Compound	Symmetry	Theory	Total DOS at the Fermi energy calculated with SOC [per eV per atom]
hexagonal ordered PtIn$_{0.5}$Al$_{0.5}$	P6$_{3}$/mmc, No. 194	DFT (r2SCAN)	0.26